First-principles data

1. CuTiSbS$_{4}$ (Imma): r2SCAN+rVV10 formation energy -0.83 eV per atom
2. MnZrO$_{3}$ (R3c): r2SCANh magnetic moment 0.00 Bohr magnetons per atom
3. CoWN2 (Cmcm): r²SCAN magnetic moment 0.00 Bohr magnetons per atom
4. Be3P4 (C2221): r2SCAN+rVV10 volumetric mass density 2.31 g/cm^3, cohesive energy of the solid 4.01 eV per atom
5. Sb$_{2}$F$_{5}$ (Cmmm): r2SCAN+rVV10 volumetric mass density 3.84 g/cm^3, energy above the lowest-energy combination of other phases 333 meV per atom, cohesive energy of the solid 3.49 eV per atom, N(E$_{F}$) 0.13 per eV per atom
6. Be2B6O11 (P1): r²SCAN formation energy -2.63 eV per atom
7. antiperovskite MgCo$_{3}$C, (110) surface: GGA-PBEsol vacuum work function 4.38 eV
8. Nb$_{6}$Mn$_{6}$ZnGaSi$_{4}$ (P3): r²SCAN magnetic moment 0.95 Bohr magnetons per atom
9. Be$_{4}$As$_{2}$S (I$\bar{4}$m2): diffusion Monte Carlo on cohesion (with LDA's fixed nodes) DMC cohesive energy 3.62 eV per atom
10. Na$_{3}$FeAs$_{2}$ (Ibam): r²SCAN volumetric mass density 3.31 g/cm^3, energy above the lowest-energy combination of other phases 3 meV per atom, cohesive energy of the solid 2.75 eV per atom
11. Rb2KP (F-43m), (100) surface: r²SCAN vacuum work function 1.81 eV
12. MgNiGe$_{3}$As$_{4}$ (P$\bar{1}$): r2SCAN+rVV10 volumetric mass density 5.29 g/cm^3, energy above the lowest-energy combination of other phases 73 meV per atom, cohesive energy of the solid 3.65 eV per atom, N(E$_{F}$) 0.15 per eV per atom
13. LuAuTe2 (R-3m): r²SCAN formation energy -0.89 eV per atom
14. Li$_{2}$NiO$_{2}$ (P$\bar{3}$m1): r2SCAN+U volumetric mass density 4.18 g/cm^3, energy above the lowest-energy combination of other phases 0 meV per atom
15. SrScO (P4/nmm): r²SCAN volumetric mass density 2.94 g/cm^3, energy above the lowest-energy combination of other phases 135 meV per atom, cohesive energy of the solid 4.90 eV per atom, N(E$_{F}$) 0.43 per eV per atom
16. Ag2CuSbO4 (Cm): r2SCAN+rVV10 atomic volume 13.1 Å³/atom